DFT results

| formula | system | functional | remark | result |
|---|---|---|---|---|
| amorphous In-Zn oxide (In:Zn = 1:5) | Zn atom (with a share of the trapped electrons; neighbours O at 1.94, 1.97 and 2.01 Å; nearest metal In at 2.50 Å; 3.86 Å from the defect) at interstitial H (charge -1; as a hydroxyl; nearest metals Zn at 2.5 Å, Zn at 2.6 Å, Zn at 2.6 Å, Zn at 2.7 Å and In at 2.7 Å) | r2SCAN | such values missed their lab check; a learned potential made the glass; it may ionize in a larger cell; metals trap two of the electrons, and in HSE06 such forms are almost never as stable as charge +1; includes a lasting rearrangement of the glass; the sign means little, as η is near 1 | ⁶⁷Zn quadrupolar coupling constant C_Q -12.4 MHz; quadrupolar asymmetry 0.86 |
| a-In–Ga–Zn–O with cation ratio In:Ga:Zn = 2:1:3 | Zn atom (bonded to 4 O at 1.86 to 2.06 Å), defect-free, quenched sample 6 | r2SCAN with semicore states | such values missed their lab check; a learned potential made the glass | ⁶⁷Zn quadrupolar coupling constant C_Q -22.9 MHz |
| a-InZnO (In:Zn = 1:2) | Zn atom (bonded to 4 O at 1.91 to 2.22 Å), defect-free, quenched sample 7 | r2SCAN with semicore states | such values missed their lab check; a learned potential made the glass | ⁶⁷Zn quadrupolar coupling constant C_Q 24.3 MHz |
| amorphous In-Ga-Zn oxide (In:Ga:Zn = 1:3:6) | Zn atom (bonded to 4 O; 3.68 Å from the defect) at interstitial H (charge -1; as a hydroxyl; nearest metals Zn at 2.6 Å, Zn at 2.6 Å, Zn at 2.6 Å, Ga at 2.6 Å and Zn at 2.8 Å) | LAK on r2SCAN geometries | such values missed their lab check; a learned potential made the glass; it may ionize in a larger cell; metals trap two of the electrons, and in HSE06 such forms are almost never as stable as charge +1; includes a lasting rearrangement of the glass | ⁶⁷Zn quadrupolar coupling constant C_Q 16.2 MHz |
| a-GaZnO (Ga:Zn = 1:2) | Zn atom (neighbours O at 1.93, 2.00 and 2.01 Å; H at 1.59 Å; nearest metal Zn at 2.74 Å; 1.59 Å from the defect) at an O vacancy holding one H (charge -1; as H on metal; the missing O was bonded to 1 Ga and 3 Zn; nearest metals Ga at 1.7 Å, Zn at 1.9 Å, Zn at 2.1 Å, Zn at 2.3 Å and Ga at 3.5 Å) | HSE06 on r2SCAN geometries | such values missed their lab check; a learned potential made the glass; metals trap two of the electrons, and in HSE06 such forms are almost never as stable as charge +1 | ⁶⁷Zn quadrupolar coupling constant C_Q -12.4 MHz; quadrupolar asymmetry 0.44 |
| a-In–Ga–Zn–O with cation ratio In:Ga:Zn = 2:3:1 | Zn atom (bonded to 4 O; to 5 O without the defect; 2.26 Å from the defect) at an O vacancy with one H 6.0 Å away (charge -1; as H on metal; the missing O was bonded to 1 In and 2 Ga; the metals nearest to the vacant site are In at 2.0 Å, Zn at 2.3 Å, Ga at 2.5 Å, Ga at 3.0 Å and In at 3.1 Å) | r2SCAN | such values missed their lab check; a learned potential made the glass; it may ionize in a larger cell; metals trap two of the electrons, and in HSE06 such forms are almost never as stable as charge +1 | ⁶⁷Zn quadrupolar coupling constant C_Q 17.1 MHz; quadrupolar asymmetry 0.72 |
| a-GaZnO (Ga:Zn = 2:1) | Zn atom (bonded to 4 O; 3.27 Å from the defect) at an O vacancy (charge +2; the missing O was bonded to 2 Ga and 1 Zn; nearest metals Zn at 2.4 Å, Ga at 2.5 Å, Ga at 2.8 Å, Ga at 2.9 Å and Zn at 3.3 Å) | LAK on r2SCAN geometries | such values missed their lab check; a learned potential made the glass | ⁶⁷Zn quadrupolar coupling constant C_Q 22.5 MHz |
| a-GaZnO (Ga:Zn = 1:5) | Zn atom (bonded to 4 O; 3.00 Å from the defect) at an O vacancy with one H 2.1 Å away (charge -1; as H on metal; the missing O was bonded to 1 Ga and 2 Zn; the metals nearest to the vacant site are Ga at 1.4 Å, Zn at 1.7 Å, Zn at 1.7 Å, Zn at 2.9 Å and Ga at 3.2 Å) | r2SCAN | such values missed their lab check; a learned potential made the glass; metals trap two of the electrons, and in HSE06 such forms are almost never as stable as charge +1; the sign means little, as η is near 1 | ⁶⁷Zn quadrupolar coupling constant C_Q 20.1 MHz; quadrupolar asymmetry 0.96 |
| a-In–Ga–Zn–O with cation ratio In:Ga:Zn = 5:1:6 | Zn atom (bonded to 4 O; 3.29 Å from the defect) at an O vacancy holding one H (charge +1; as H on metal; the missing O was bonded to 3 In and 1 Zn; nearest metals Zn at 2.0 Å, In at 2.3 Å, In at 2.4 Å, In at 2.8 Å and In at 2.8 Å) | HSE06 on r2SCAN geometries | such values missed their lab check; a learned potential made the glass | ⁶⁷Zn quadrupolar coupling constant C_Q 20.6 MHz |
| a-In–Ga–Zn–O with cation ratio In:Ga:Zn = 1:3:2 | Zn atom (neighbours O at 1.91, 1.93 and 2.02 Å; H at 1.82 Å; nearest metal Zn at 3.00 Å; 1.82 Å from the defect) at interstitial H (charge -1; as H on metal; nearest metals Zn at 1.8 Å, In at 2.0 Å, Zn at 2.0 Å, Ga at 3.1 Å and Zn at 3.6 Å) | LAK on r2SCAN geometries | such values missed their lab check; a learned potential made the glass; usually not the lowest form at this charge; includes a lasting rearrangement of the glass | ⁶⁷Zn quadrupolar coupling constant C_Q 22.0 MHz; quadrupolar asymmetry 0.66 |
| amorphous In-Ga-Zn oxide (In:Ga:Zn = 1:1:4) | Zn atom (bonded to 4 O; 3.91 Å from the defect) at an O vacancy holding one H (charge -1; as H on metal; the missing O was bonded to 1 In and 2 Zn; nearest metals Zn at 1.6 Å, Zn at 1.8 Å, In at 1.8 Å, Zn at 2.8 Å and In at 2.9 Å) | r2SCAN | such values missed their lab check; a learned potential made the glass; metals trap two of the electrons, and in HSE06 such forms are almost never as stable as charge +1 | ⁶⁷Zn quadrupolar coupling constant C_Q -12.7 MHz; quadrupolar asymmetry 0.83 |
| a-In–Ga–Zn–O with cation ratio In:Ga:Zn = 2:1:2 | Zn atom (bonded to 4 O; 3.80 Å from the defect) at an O vacancy (charge +2; the missing O was bonded to 2 In and 1 Zn; nearest metals In at 1.7 Å, In at 2.4 Å, Zn at 2.8 Å, Ga at 3.1 Å and Zn at 3.5 Å) | LAK on r2SCAN geometries | such values missed their lab check; a learned potential made the glass | ⁶⁷Zn quadrupolar coupling constant C_Q -17.4 MHz |
| a-GaZnO (Ga:Zn = 1:1) | Zn atom (bonded to 5 O; 2.66 Å from the defect) at an O vacancy holding two H (charge 0; as two H on metals; the missing O was bonded to 2 Ga and 1 Zn; nearest metals Ga at 1.8 Å, Ga at 1.9 Å, Zn at 2.4 Å, Zn at 2.6 Å and Ga at 3.4 Å) | HSE06 on r2SCAN geometries | such values missed their lab check; a learned potential made the glass; includes a lasting rearrangement of the glass | ⁶⁷Zn quadrupolar coupling constant C_Q 23.5 MHz |
| a-GaZnO (Ga:Zn = 5:1) | Zn atom (bonded to 5 O; to 6 O without the defect; 2.72 Å from the defect) at interstitial H (charge -1; as a hydroxyl; nearest metals Ga at 2.4 Å, Ga at 2.6 Å, Zn at 2.7 Å, Ga at 3.0 Å and Ga at 3.2 Å) | LAK on r2SCAN geometries | such values missed their lab check; a learned potential made the glass; metals trap two of the electrons; includes a lasting rearrangement of the glass | ⁶⁷Zn quadrupolar coupling constant C_Q 20.3 MHz |
| a-In–Ga–Zn–O with cation ratio In:Ga:Zn = 1:2:1 | Zn atom (bonded to 4 O at 1.91 to 2.18 Å), defect-free, quenched sample 8 | LAK on r2SCAN geometries | such values missed their lab check; a learned potential made the glass | ⁶⁷Zn quadrupolar coupling constant C_Q 32.9 MHz |
| a-In–Ga–Zn–O with cation ratio In:Ga:Zn = 5:1:3 | Zn atom (bonded to 3 O; to 4 O without the defect; 3.83 Å from the defect) at an O vacancy holding one H (charge -1; as H on metal; the missing O was bonded to 4 In; nearest metals In at 1.7 Å, In at 1.8 Å, In at 2.2 Å, In at 2.4 Å and Zn at 3.2 Å) | LAK on r2SCAN geometries | such values missed their lab check; a learned potential made the glass; it may ionize in a larger cell; metals trap two of the electrons, and in HSE06 such forms are almost never as stable as charge +1 | ⁶⁷Zn quadrupolar coupling constant C_Q 46.6 MHz |
| a-In–Ga–Zn–O with cation ratio In:Ga:Zn = 1:4:1 | Zn atom (bonded to 5 O; 3.76 Å from the defect) at an O vacancy holding one H (charge +1; as H on metal; the missing O was bonded to 1 In and 2 Ga; nearest metals Ga at 1.8 Å, Ga at 1.9 Å, In at 2.4 Å, Ga at 3.2 Å and Ga at 3.5 Å) | r2SCAN | such values missed their lab check; a learned potential made the glass | ⁶⁷Zn quadrupolar coupling constant C_Q 16.2 MHz; quadrupolar asymmetry 0.75 |
| a-InZnO (In:Zn = 5:1) | Zn atom (bonded to 4 O; 3.16 Å from the defect) at interstitial H (charge -1; as H on metal; nearest metals Zn at 1.7 Å, In at 2.0 Å, Zn at 2.5 Å, Zn at 3.2 Å and In at 3.3 Å) | HSE06 on r2SCAN geometries | such values missed their lab check; a learned potential made the glass; usually not the lowest form at this charge | ⁶⁷Zn quadrupolar coupling constant C_Q -10.7 MHz |
| a-InZnO (In:Zn = 1:3) | Zn atom (bonded to 4 O; 2.20 Å from the defect) at an O vacancy (charge +2; the missing O was bonded to 1 In and 3 Zn; nearest metals Zn at 2.2 Å, Zn at 2.2 Å, In at 2.6 Å, Zn at 2.6 Å and Zn at 3.5 Å) | r2SCAN | such values missed their lab check; a learned potential made the glass | ⁶⁷Zn quadrupolar coupling constant C_Q 20.6 MHz; quadrupolar asymmetry 0.14 |
| a-In–Ga–Zn–O with cation ratio In:Ga:Zn = 1:1:2 | Zn atom (bonded to 4 O at 1.89 to 2.09 Å), defect-free, quenched sample 7 | r2SCAN with semicore states | such values missed their lab check; a learned potential made the glass | ⁶⁷Zn quadrupolar coupling constant C_Q 30.7 MHz |
| a-InGaZnO4 model prepared by cooling at 3 K/ps | Zn atom (bonded to 4 O; 2.91 Å from the defect) (the lower in coupling of 2 such) at an O vacancy with one H 3.6 Å away (charge -1; as H on metal; the missing O was bonded to 2 In and 1 Zn; the metals nearest to the vacant site are Zn at 1.4 Å, Ga at 1.5 Å, In at 2.4 Å, Zn at 2.9 Å and Zn at 3.5 Å) | LAK on r2SCAN geometries | such values missed their lab check; a learned potential made the glass; metals trap two of the electrons, and in HSE06 such forms are almost never as stable as charge +1 | ⁶⁷Zn quadrupolar coupling constant C_Q 28.0 MHz |
| a-In–Ga–Zn–O with cation ratio In:Ga:Zn = 3:1:1 | Zn atom (bonded to 4 O; 3.94 Å from the defect) at an O vacancy with one H 4.0 Å away (charge -1; as H on metal; the missing O was bonded to 2 In and 2 Zn; the metals nearest to the vacant site are Ga at 1.6 Å, In at 1.6 Å, Zn at 2.1 Å, Ga at 3.2 Å and Zn at 3.4 Å) | r2SCAN | such values missed their lab check; a learned potential made the glass; it may ionize in a larger cell; metals trap two of the electrons, and in HSE06 such forms are almost never as stable as charge +1; the sign means little, as η is near 1 | ⁶⁷Zn quadrupolar coupling constant C_Q -12.4 MHz; quadrupolar asymmetry 0.99 |
| amorphous In-Zn oxide (In:Zn = 1:1) | Zn atom (bonded to 4 O; 3.33 Å from the defect) at an O vacancy (charge 0; the missing O was bonded to 1 In and 3 Zn; nearest metals In at 1.5 Å, Zn at 1.9 Å, Zn at 2.2 Å, Zn at 2.9 Å and Zn at 3.3 Å) | HSE06 on r2SCAN geometries | such values missed their lab check; a learned potential made the glass | ⁶⁷Zn quadrupolar coupling constant C_Q 17.9 MHz |
| a-In–Ga–Zn–O with cation ratio In:Ga:Zn = 2:1:1 | Zn atom (bonded to 4 O; 3.88 Å from the defect) at an O vacancy with one H 2.1 Å away (charge -1; as H on metal; the missing O was bonded to 2 In and 1 Ga; the metals nearest to the vacant site are Ga at 1.5 Å, In at 1.7 Å, In at 2.3 Å, Ga at 3.8 Å and In at 3.9 Å) | r2SCAN | such values missed their lab check; a learned potential made the glass; metals trap two of the electrons, and in HSE06 such forms are almost never as stable as charge +1 | ⁶⁷Zn quadrupolar coupling constant C_Q 15.1 MHz; quadrupolar asymmetry 0.87 |
| amorphous In-Ga-Zn oxide (In:Ga:Zn = 3:2:1) | Zn atom (bonded to 4 O; 2.64 Å from the defect) at interstitial H (charge -1; as a hydroxyl; nearest metals In at 2.6 Å, Zn at 2.6 Å, In at 2.7 Å, Ga at 2.8 Å and Ga at 3.0 Å) | LAK on r2SCAN geometries | such values missed their lab check; a learned potential made the glass; it may ionize in a larger cell; metals trap two of the electrons, and in HSE06 such forms are almost never as stable as charge +1 | ⁶⁷Zn quadrupolar coupling constant C_Q 28.8 MHz |